Calculated properties

rock-salt CaTe (Fm-3m), -3% biaxial strain in the (111) plane by PBEsol => B_0 47 GPa; vs experiment: unstrained CaTe (NaCl type, Fm-3m): bulk modulus 42 GPa (mean cation polyhedral modulus, equals crystal's by symmetry)